First-principles data

DFT-PBEsol gives Li5HF4 (R-3m) a heat of formation of -2.45 eV atom⁻¹.
PET-OMat-S (machine-learned potential) predicts that Ti2PdN (R-3m) has a Hill-averaged shear modulus G_H of 82.24 GPa, an aggregate Young's modulus Y (VRH) of 213.3 GPa, an elastic tensor component C11 of 309.3 GPa, an elastic tensor component C12 of 83.70 GPa, an elastic tensor component C13 of 104.7 GPa and an elastic tensor component C33 of 380.6 GPa.
DFT-PBEsol gives ordered V3Ge0.5Sn0.5 (Pm-3) a heat of formation of -0.24 eV atom⁻¹.
rVV10 gives TiPtSTe3 (Pm) an electronic DOS in a window of about ±0.2 eV centered on the Fermi energy of 0.221 states/eV per atom, a Hill-averaged shear modulus G_H of 17.23 GPa, an aggregate Young's modulus Y (VRH) of 44.59 GPa and a Hill-averaged Poisson ratio of 0.294.
vdW-DF predicts that SrGeSSe (P4/mmm) has a heat of formation of -1.30 eV atom⁻¹.
SevenNet-l3i5 (machine-learned potential) predicts that Sc2Ni2Si (Immm) has a volume of 15.5 Å³/atom.
r2SCAN+D3(BJ) predicts that NaAlP2S6 (C2) has a volume of 20.6 Å³/atom.
r2SCAN+D3(BJ)+SOC gives In2Al2NAs3 (Cm) a heat of formation of -0.35 eV atom⁻¹.
DFT-r2SCAN gives RbLi2BiBr3Cl3 (P1) (-0.5% biaxial strain in the (100) plane) a strain energy of 0.122 meV atom⁻¹ and an average in-plane stress (tensile positive) of -0.122 GPa.
HISS+SOC predicts that TeI3 (Cm) has a computed bandgap of 1.73 eV.
DFT-PBEsol predicts that Ti3Ir2NiZnAl2 (Amm2) (remark: doubtful) has a total EPC strength λ of 0.386 and an average distance an electron travels between collisions at 300 K of 3.017 nm.
DFT-PBEsol predicts that Ag3SO4F (P-43m) has an elastic tensor component C44 of 3.16 GPa, a Hill-averaged Poisson ratio of 0.477, a polycrystalline longitudinal sound velocity of 3.646 km/s, a shear sound speed (polycrystalline) of 0.763 km/s and a θ_D from elastic constants of 108.9 K.
DFT (LDA) gives MgSnS3 (R-3) (remark: doubtful: it includes the strain energy of another functional's geometry) a heat of formation of -0.92 eV atom⁻¹.
DFT-HSE06 gives ordered Hg0.5Zn0.5Se (R3m) a computed minimum direct band gap of 0.745 eV.
DFT-PBEsol predicts that Sr2LiSi (Amm2) (in the Sr2CuSi lattice) has an electronic DOS in a window of about ±0.2 eV centered on the Fermi energy of 0.716 states/eV per atom, a Fermi velocity averaged over the Fermi surface of 2.493 10⁵ m/s, a directionally averaged bare plasma frequency of 2.397 eV and a product of resistivity and electron mean free path, averaged over directions of 24.74 10⁻¹⁶ Ω m².
DFT-PBEsol predicts that Zn5Ag (P4/mmm) has a ρ_0λ along c of 8.332 10⁻¹⁶ Ω m².
DFT-r2SCAN gives Mg6AlSn (Amm2) a volume of 21.7 Å³/atom.
DFT-r2SCAN gives Ti6PdSb2 (P-62m) an ab-plane electron-phonon resistivity at 300 K of 219.4 micro-ohm cm, a ρ_ph(300 K) along c of 27.86 micro-ohm cm, a total EPC strength λ of 0.430 and an average distance an electron travels between collisions at 300 K of 2.741 nm.
DFT-PBEsol gives ordered Lu2Te0.5S2.5 (Pm) a reciprocal of the direction-averaged inverse hole effective mass of 0.469 m_e, a Hill-averaged shear modulus G_H of 23.64 GPa, an aggregate Young's modulus Y (VRH) of 61.10 GPa, a highest zone-center phonon frequency of the computed cell of 315.5 1/cm, an energy relative to the composition-weighted average of Lu2Te3 and Lu2S3 in their P21/m forms of 14.95 meV atom⁻¹ and a Hill-averaged Poisson ratio of 0.292.
DFT-r2SCAN gives CsKAuAs (Ama2) an effective mass of electrons of 0.64 m_e.
MACE-MPA-0 (machine-learned potential) predicts that SrFe2C2 (I4/mmm) (remark: without LO-TO splitting) has a highest optical phonon frequency at Γ of 584 1/cm.
DFT-PBEsol predicts that Sc2ZrN3 (Immm) has a polycrystalline longitudinal sound velocity of 9.261 km/s, a shear sound speed (polycrystalline) of 5.676 km/s and a θ_D from elastic constants of 830.5 K.
TASK predicts that Rb2Mg2AsBi (P4mm) has an effective mass of electrons of 0.27 m_e.
vdW-DF gives α-Ti (P63/mmc) (under biaxial strain of +2.4% in the (10-10) plane, other dimensions fixed) an electronic DOS in a window of about ±0.2 eV centered on the Fermi energy of 1.268 states/eV per atom, a Fermi velocity averaged over the Fermi surface of 2.504 10⁵ m/s, a strain energy of 15.27 meV atom⁻¹ and an average in-plane stress (tensile positive) of 5.421 GPa.
DFT-r2SCAN gives Pt5Mg (P4/mmm) (on the lattice of Pt5Ag) an electronic DOS in a window of about ±0.2 eV centered on the Fermi energy of 1.158 states/eV per atom.
DFT-PBEsol predicts that NaLiZrF6 (P312) (remark: doubtful) has a reciprocal of the direction-averaged inverse hole effective mass of 6.913 m_e.
DFT-PBEsol gives SrZrO3 (Pnma) (+2.25% shear strain between [010] and [100]) a strain energy of 1.953 meV atom⁻¹ and a stress in shear of 2.035 GPa.
DFT (LDA) gives Ti2SnS5Se (P3m1) an electronic DOS in a window of about ±0.2 eV centered on the Fermi energy of 0.142 states/eV per atom.
DFT-PBEsol predicts that SrZnSb (C2/m) has a computed minimum direct band gap of 0.539 eV.
DFT-r2SCAN predicts that L21 VNi2Sn has a magnetic moment of 0.53 μ_B/atom.
DFT-r2SCAN gives hcp Ni (P63/mmc) a magnetic moment of 0.69 μ_B/atom. In experiments on Ni (fcc, Fm-3m), the saturation moment per atom is 0.604 μB (0 K).
r2SCAN+D3(BJ)-ATM gives MnP-type PtGe (under biaxial strain of +3% in the (001) plane, other dimensions fixed) a computed bandgap of 0.00 eV. In experiments on unstrained PtGe (B31, Pnma), the band gap is 0 eV (a metal, no gap).